formula, symmetry, theory, remark, maximum zone-center phonon frequency (no LO-TO splitting) [cm-1]
Ba2Ag2S2Se, "C2/m, no. 12", SevenNet-l3i5 (machine-learned potential), without LO-TO splitting, 213